Calculated properties

When Mg2CdSn3O6 (Cm) (+4.5% shear strain between [100] and [010]) is calculated with HSE06+D3, the mean NN distance is 2.054 Å, the d_min(Sn–first shell) is 2.085 Å and the longest Sn–X distance (X = first-shell neighbor) is 2.207 Å.
When Bi2ZnK2Rb2 (R-3m) (in the Cs2K2ZnBi2 lattice) is calculated with PBEsol, the mean NN distance is 3.193 Å and the ⟨d_NN⟩ (Rb site, 6-fold coordination) is 3.863 Å.